Calculated properties

HSE06 + spin-orbit coupling run on BaO7Te2Zn (Ama2, #40), holes finished: peak relaxation-time-normalized power factor at 300 K = 13 ×10¹⁰ W/(m K² s), peak relaxation-time-normalized power factor at 600 K = 23 ×10¹⁰ W/(m K² s), peak relaxation-time-normalized power factor at 900 K = 27 ×10¹⁰ W/(m K² s)
r2SCAN + spin-orbit coupling run on Ga2SbAs (I-42d), electrons (remark: The undoped crystal's own electrons and holes change the coefficient by 10 μV/K or more up to 10¹⁸ per cm³ at 900 K, and the second set's often at heavier doping and lower temperature too. Those values hang on the gap, and on giving electrons and holes the same relaxation time. r2SCAN usually makes a gap too narrow. HSE06 gives these bands a gap of 0.97 eV) finished: maximum S²σ/τ at 300 K for abs(S) ≥ 100 μV/K = 11 ×10¹⁰ W/(m K² s)
r2SCAN + spin-orbit coupling run on GeTe (germanium telluride) (Pnma, #62), conduction electrons (remark: The undoped crystal's own electrons and holes change the coefficient by 10 μV/K or more up to 10¹⁹ per cm³ at 600 K and up to 10¹⁹ at 900 K, and the second set's often at heavier doping and lower temperature too. Those values hang on the gap, and on giving electrons and holes the same relaxation time. r2SCAN usually makes a gap too narrow. HSE06 gives these bands a gap of 0.48 eV) finished: peak relaxation-time-normalized power factor at 300 K = 9.9 ×10¹⁰ W/(m K² s), peak relaxation-time-normalized power factor at 600 K = 27 ×10¹⁰ W/(m K² s), peak relaxation-time-normalized power factor at 900 K = 52 ×10¹⁰ W/(m K² s)
r2SCAN + spin-orbit coupling run on SbO(PO4) (C2/c), holes finished: peak relaxation-time-normalized power factor at 300 K = 14 ×10¹⁰ W/(m K² s), peak relaxation-time-normalized power factor at 600 K = 19 ×10¹⁰ W/(m K² s), peak relaxation-time-normalized power factor at 900 K = 21 ×10¹⁰ W/(m K² s)
HSE06 + spin-orbit coupling run on ordered Ba0.2Ca0.8Se (C2/m, #12), conduction electrons finished: peak relaxation-time-normalized power factor at 300 K = 10 ×10¹⁰ W/(m K² s), peak relaxation-time-normalized power factor at 600 K = 28 ×10¹⁰ W/(m K² s), peak relaxation-time-normalized power factor at 900 K = 48 ×10¹⁰ W/(m K² s)
r2SCAN + spin-orbit coupling run on CuGaO8S2 (C2/m, #12), holes (remark: The holes are so heavy that they may hop rather than move in bands, which the calculation assumes) finished: peak relaxation-time-normalized power factor at 300 K = 7.4 ×10¹⁰ W/(m K² s), peak relaxation-time-normalized power factor at 600 K = 5.7 ×10¹⁰ W/(m K² s), peak relaxation-time-normalized power factor at 900 K = 4.2 ×10¹⁰ W/(m K² s)
HSE06 + spin-orbit coupling run on GeSbTe3 (R-3, #148), holes finished: peak relaxation-time-normalized power factor at 300 K = 10 ×10¹⁰ W/(m K² s), peak relaxation-time-normalized power factor at 600 K = 25 ×10¹⁰ W/(m K² s), peak relaxation-time-normalized power factor at 900 K = 39 ×10¹⁰ W/(m K² s)
r2SCAN + spin-orbit coupling run on argutite (germanium dioxide), holes finished: peak relaxation-time-normalized power factor at 300 K = 4.8 ×10¹⁰ W/(m K² s), peak relaxation-time-normalized power factor at 600 K = 13 ×10¹⁰ W/(m K² s), peak relaxation-time-normalized power factor at 900 K = 25 ×10¹⁰ W/(m K² s)
HSE06 + spin-orbit coupling run on Li4P2S6 (lithium hexathiohypodiphosphate) (P-3m1, #164), conduction electrons finished: peak relaxation-time-normalized power factor at 300 K = 13 ×10¹⁰ W/(m K² s), peak relaxation-time-normalized power factor at 600 K = 35 ×10¹⁰ W/(m K² s), peak relaxation-time-normalized power factor at 900 K = 51 ×10¹⁰ W/(m K² s)
HSE06 + spin-orbit coupling run on β-hafnium nitride iodide, holes finished: peak relaxation-time-normalized power factor at 300 K = 4.2 ×10¹⁰ W/(m K² s), peak relaxation-time-normalized power factor at 600 K = 12 ×10¹⁰ W/(m K² s), peak relaxation-time-normalized power factor at 900 K = 21 ×10¹⁰ W/(m K² s)
HSE06 + spin-orbit coupling run on Cu2ScInO4 (P-3m1), electrons finished: peak relaxation-time-normalized power factor at 300 K = 3.4 ×10¹⁰ W/(m K² s), peak relaxation-time-normalized power factor at 600 K = 8.7 ×10¹⁰ W/(m K² s), peak relaxation-time-normalized power factor at 900 K = 14 ×10¹⁰ W/(m K² s)
r2SCAN + spin-orbit coupling run on FSb3Sr5 (I4/mcm, #140), holes (remark: The undoped crystal's own electrons and holes change the coefficient by 10 μV/K or more up to 10¹⁸ per cm³ at 900 K, and the second set's often at heavier doping and lower temperature too. Those values hang on the gap, and on giving electrons and holes the same relaxation time. r2SCAN usually makes a gap too narrow. HSE06 gives these bands a gap of 0.99 eV) finished: peak relaxation-time-normalized power factor at 300 K = 3.0 ×10¹⁰ W/(m K² s), peak relaxation-time-normalized power factor at 600 K = 9.7 ×10¹⁰ W/(m K² s), peak relaxation-time-normalized power factor at 900 K = 17 ×10¹⁰ W/(m K² s)
HSE06 + spin-orbit coupling run on AgInSTe (Cc, #9), holes finished: maximum S²σ/τ at 300 K for abs(S) ≥ 100 μV/K = 5.0 ×10¹⁰ W/(m K² s)
r2SCAN + spin-orbit coupling run on AgSnVO5 (silver tin vanadium oxide) (C2/c, #15), holes (remark: The undoped crystal's own electrons and holes change the coefficient by 10 μV/K or more up to 10¹⁸ per cm³ at 900 K, and the second set's often at heavier doping and lower temperature too. Those values hang on the gap, and on giving electrons and holes the same relaxation time. r2SCAN usually makes a gap too narrow. HSE06 gives these bands a gap of 2.76 eV; The holes are so heavy that they may hop rather than move in bands, which the calculation assumes) finished: peak relaxation-time-normalized power factor at 300 K = 11 ×10¹⁰ W/(m K² s), peak relaxation-time-normalized power factor at 600 K = 9.9 ×10¹⁰ W/(m K² s), peak relaxation-time-normalized power factor at 900 K = 8.8 ×10¹⁰ W/(m K² s)
HSE06 + spin-orbit coupling run on RbGeCl3 (rubidium germanium chloride) (P21/m, #11), holes finished: peak relaxation-time-normalized power factor at 300 K = 15 ×10¹⁰ W/(m K² s), peak relaxation-time-normalized power factor at 600 K = 24 ×10¹⁰ W/(m K² s), peak relaxation-time-normalized power factor at 900 K = 27 ×10¹⁰ W/(m K² s)
HSE06 + spin-orbit coupling run on CsO8P2Sb (P-3, #147), conduction electrons finished: peak relaxation-time-normalized power factor at 300 K = 3.9 ×10¹⁰ W/(m K² s), peak relaxation-time-normalized power factor at 600 K = 8.3 ×10¹⁰ W/(m K² s), peak relaxation-time-normalized power factor at 900 K = 10 ×10¹⁰ W/(m K² s)
r2SCAN + spin-orbit coupling run on ordered Hf0.5Zr0.5O2 (P4/nbm, #125), conduction electrons finished: peak relaxation-time-normalized power factor at 300 K = 3.8 ×10¹⁰ W/(m K² s), peak relaxation-time-normalized power factor at 600 K = 10 ×10¹⁰ W/(m K² s), peak relaxation-time-normalized power factor at 900 K = 17 ×10¹⁰ W/(m K² s)
r2SCAN + spin-orbit coupling run on Rb2Pb(SeO4)2 (R-3m), electrons finished: peak relaxation-time-normalized power factor at 300 K = 4.9 ×10¹⁰ W/(m K² s), peak relaxation-time-normalized power factor at 600 K = 10 ×10¹⁰ W/(m K² s), peak relaxation-time-normalized power factor at 900 K = 13 ×10¹⁰ W/(m K² s)
r2SCAN + spin-orbit coupling run on La2SnO2S3 (Pnma), electrons finished: maximum S²σ/τ at 300 K for abs(S) ≥ 100 μV/K = 2.6 ×10¹⁰ W/(m K² s), maximum S²σ/τ at 600 K for abs(S) ≥ 100 μV/K = 7.6 ×10¹⁰ W/(m K² s)
r2SCAN + spin-orbit coupling run on Al2Se3 (aluminum selenide) (Cc, #9), conduction electrons finished: peak relaxation-time-normalized power factor at 300 K = 17 ×10¹⁰ W/(m K² s), peak relaxation-time-normalized power factor at 600 K = 41 ×10¹⁰ W/(m K² s), peak relaxation-time-normalized power factor at 900 K = 61 ×10¹⁰ W/(m K² s)
r2SCAN + spin-orbit coupling run on DyIrSi3 (dysprosium iridium silicide) (I4mm, #107), holes (remark: The undoped crystal's own electrons and holes change the coefficient by 10 μV/K or more up to 10²¹ per cm³ at 300 K, up to 10²¹ at 600 K and up to 10²¹ at 900 K, and the second set's often at heavier doping and lower temperature too. Those values hang on the overlap, and on giving electrons and holes the same relaxation time. In the DFT code and without spin-orbit coupling, HSE06 gives these bands no gap) finished: peak relaxation-time-normalized power factor at 300 K = 0.26 ×10¹⁰ W/(m K² s), peak relaxation-time-normalized power factor at 600 K = 0.69 ×10¹⁰ W/(m K² s), peak relaxation-time-normalized power factor at 900 K = 1.1 ×10¹⁰ W/(m K² s)
r2SCAN + spin-orbit coupling run on ZnInAlSe4 (zinc indium aluminum selenide) (I-4, #82), holes finished: maximum S²σ/τ at 300 K for abs(S) ≥ 100 μV/K = 14 ×10¹⁰ W/(m K² s)
r2SCAN + spin-orbit coupling run on Ba4In6O13 (barium indium oxide) (Iba2, #45), holes (remark: The undoped crystal's own electrons and holes change the coefficient by 10 μV/K or more up to 10¹⁸ per cm³ at 900 K, and the second set's often at heavier doping and lower temperature too. Those values hang on the gap, and on giving electrons and holes the same relaxation time. r2SCAN usually makes a gap too narrow. HSE06 gives these bands a gap of 1.65 eV) finished: peak relaxation-time-normalized power factor at 300 K = 5.6 ×10¹⁰ W/(m K² s), peak relaxation-time-normalized power factor at 600 K = 11 ×10¹⁰ W/(m K² s), peak relaxation-time-normalized power factor at 900 K = 15 ×10¹⁰ W/(m K² s)
r2SCAN + spin-orbit coupling run on Sr2LaTaN4 (Pmn21), holes finished: peak relaxation-time-normalized power factor at 300 K = 8.3 ×10¹⁰ W/(m K² s), peak relaxation-time-normalized power factor at 600 K = 16 ×10¹⁰ W/(m K² s), peak relaxation-time-normalized power factor at 900 K = 22 ×10¹⁰ W/(m K² s)
r2SCAN + spin-orbit coupling run on TlF3 (Pnma), electrons finished: peak relaxation-time-normalized power factor at 300 K = 2.3 ×10¹⁰ W/(m K² s), peak relaxation-time-normalized power factor at 600 K = 6.4 ×10¹⁰ W/(m K² s), peak relaxation-time-normalized power factor at 900 K = 12 ×10¹⁰ W/(m K² s)
HSE06 + spin-orbit coupling run on CaNbF7 (P21/m), electrons (remark: The electrons are so heavy that they may hop rather than move in bands, which the calculation assumes) finished: peak relaxation-time-normalized power factor at 300 K = 6.9 ×10¹⁰ W/(m K² s), peak relaxation-time-normalized power factor at 600 K = 5.7 ×10¹⁰ W/(m K² s), peak relaxation-time-normalized power factor at 900 K = 4.4 ×10¹⁰ W/(m K² s)
HSE06 + spin-orbit coupling run on K3V5O14 (potassium pentavanadate) (P31m, #157), holes finished: peak relaxation-time-normalized power factor at 300 K = 20 ×10¹⁰ W/(m K² s), peak relaxation-time-normalized power factor at 600 K = 25 ×10¹⁰ W/(m K² s), peak relaxation-time-normalized power factor at 900 K = 26 ×10¹⁰ W/(m K² s)
HSE06 + spin-orbit coupling run on CuScZrSe4 (copper scandium zirconium selenide) (Imma, #74), holes finished: maximum S²σ/τ at 300 K for abs(S) ≥ 100 μV/K = 4.7 ×10¹⁰ W/(m K² s), maximum S²σ/τ at 600 K for abs(S) ≥ 100 μV/K = 15 ×10¹⁰ W/(m K² s), maximum S²σ/τ at 900 K for abs(S) ≥ 100 μV/K = 31 ×10¹⁰ W/(m K² s)
r2SCAN + spin-orbit coupling run on CaTa2O6 (calcium metatantalate) (C2/m, #12), holes finished: peak relaxation-time-normalized power factor at 300 K = 16 ×10¹⁰ W/(m K² s), peak relaxation-time-normalized power factor at 600 K = 35 ×10¹⁰ W/(m K² s), peak relaxation-time-normalized power factor at 900 K = 40 ×10¹⁰ W/(m K² s)
r2SCAN + spin-orbit coupling run on PtHg4 intermetallic (Im-3m, #229), holes (remark: The undoped crystal's own electrons and holes change the coefficient by 10 μV/K or more up to 10²¹ per cm³ at 300 K, up to 10²¹ at 600 K and up to 10²¹ at 900 K, and the second set's often at heavier doping and lower temperature too. Those values hang on the overlap, and on giving electrons and holes the same relaxation time. HSE06 gives these bands no gap) finished: peak relaxation-time-normalized power factor at 300 K = 5.4 ×10¹⁰ W/(m K² s), peak relaxation-time-normalized power factor at 600 K = 17 ×10¹⁰ W/(m K² s), peak relaxation-time-normalized power factor at 900 K = 26 ×10¹⁰ W/(m K² s)
HSE06 + spin-orbit coupling run on LaLuO3 (lanthanum lutetium oxide) (R-3, #148), holes finished: peak relaxation-time-normalized power factor at 300 K = 25 ×10¹⁰ W/(m K² s), peak relaxation-time-normalized power factor at 600 K = 38 ×10¹⁰ W/(m K² s), peak relaxation-time-normalized power factor at 900 K = 41 ×10¹⁰ W/(m K² s)
r2SCAN + spin-orbit coupling run on ordered GeSe0.25S0.75 (P-1, #2), conduction electrons finished: peak relaxation-time-normalized power factor at 300 K = 27 ×10¹⁰ W/(m K² s), peak relaxation-time-normalized power factor at 600 K = 60 ×10¹⁰ W/(m K² s), peak relaxation-time-normalized power factor at 900 K = 85 ×10¹⁰ W/(m K² s)